Simulation summary

DFT-LDA predicts that tetragonal AISe in P4/mmm has a formation enthalpy of -0.30 eV per atom. Experiment gives AgInSe2 (I-42d) a formation enthalpy of -241.8 kJ/mol, or -0.6265 eV/atom.